alpha-tin(II) oxide (P4/nmm), Cl<sub>i</sub> | DD-RSH-CAM | distance from the Cl atom to its nearest neighbour, Sn (charge +1) 2.32 Å